DFT results

bimolecular gas-phase exchange VCl₄ + AlH₃ → VHCl₃ + AlH₂Cl / ωB97X-D3(BJ) / length of the new vanadium–hydrogen bond in the first reaction product 1.58 Å / Mayer bond order between the newly bonded V and H atoms in the first product 0.96 / net atomic charge of V in the first product by Hirshfeld partitioning 0.35 e / d(Al–Cl) of the new bond in the second product 2.10 Å / MBO of the newly formed Al–Cl bond in product 2 1.18 / q_Hirshfeld(Al) in product 2 0.52 e